Q: What does r2SCAN meta-GGA give for B at the Σ5 (310)[001] symmetric tilt grain boundary in bcc W (one solute atom per 0.79 nm²) (remark: this method missed its lab check)?
A: The segregation energy from an interstitial site in bulk W (negative if bound) (most stable site) is -4.27 eV.